Calculated properties

crystal	system	method	remark	Arrhenius activation energy of the defect diffusivity (q = +1, 100–400 °C) [eV]	log10 D_0 (cm²/s), q = +1, 100–400 °C
hydrogen interstitial (H_i) in a-InGaZnO₄ quenched at a rate of 270 K/ps	S3 (168-atom structural model)	r2SCAN + transition-state theory	a learned potential made the glass; the activation energy is too high, to judge by measurements	1.53	-1.4